Simulation summary

| formula | case | functional | remark | IR intensity loss per cell (equivalent single line of the same peak height) [km/mol] |
|---|---|---|---|---|
| a-SiO2 terminated by OH at an areal density of 4.1 nm⁻² | loss peak (mostly the O-H stretch of weakly hydrogen-bonded OH bonded to Si) in the infrared difference spectrum (after less before, reacting groups only, field normal to the surface, 20 cm-1 line width) of the step O-H* + O-MoOCl3* → (O)2MoOCl2* + HCl (earlier: MoOCl4 binds at O-H and loses Cl as HCl), 1.5 nm² cell | r2SCAN+rVV10 | not checked against measurements; one small patch, and a learned potential made the glass; the product may have lower forms | 93 |
| β-Si3N4(0001) with 6.0 NH2 and 6.0 NH per nm² | loss peak (mostly the antisymmetric N-H stretch of weakly hydrogen-bonded NH2 bonded to Si) in the infrared difference spectrum (after less before, reacting groups only, field normal to the surface, 20 cm-1 line width) of the step Ru(chd)(CO)3 → Ru(chd)(CO)2* + CO (chd = 1,3-cyclohexadiene), 1.5 nm² cell | r2SCAN+rVV10 | not checked against measurements; the product may have lower forms | 14 |